First-principles data

[DFT (r2SCAN)] NaGe6As6 (C2/m): unscreened free-electron (Drude) plasma energy = 2.50 eV, lowest bare plasma energy over all polarisations = 1.74 eV, energy of the lowest plasmon mode = 16.33 eV, solar absorptance of an opaque sample = 65 %, visible transmittance T_vis at a film thickness of 10 nm = 45 %, energy width ΔE of the hyperbolic window = 0.00 eV
[DFT (r2SCAN)] LaSc3Co (Pm-3m): unscreened free-electron (Drude) plasma energy = 2.94 eV, energy of the lowest plasmon mode = 12.18 eV, solar absorptance of an opaque sample = 44 %, visible transmittance T_vis at a film thickness of 10 nm = 21 %, average interband contribution to Im(ε) in the 800–2500 nm range = 30
[DFT (r2SCAN)] MgPtZn (Amm2): unscreened free-electron (Drude) plasma energy = 5.96 eV, lowest bare plasma energy over all polarisations = 5.10 eV, energy of the lowest plasmon mode = 15.03 eV, quasi-static Q_LSPR (−ε1/ε2) at 633 nm = 0.66, solar absorptance of an opaque sample = 32 %, visible transmittance T_vis at a film thickness of 10 nm = 29 %
[DFT (r2SCAN)] NiRhPtZn (I-4m2): unscreened free-electron (Drude) plasma energy = 5.73 eV, lowest bare plasma energy over all polarisations = 5.66 eV, quasi-static Q_LSPR (−ε1/ε2) at 633 nm = 0.30, solar absorptance of an opaque sample = 34 %, visible transmittance T_vis at a film thickness of 10 nm = 19 %, energy width ΔE of the hyperbolic window = 0.00 eV